First-principles data

Within PBEsol, Cu2Sb [P4/nmm] is found to have a bulk modulus B of 110 GPa.

Within r2SCAN, GaZr6N3 [P21/m] is found to have a bulk modulus B of 155 GPa.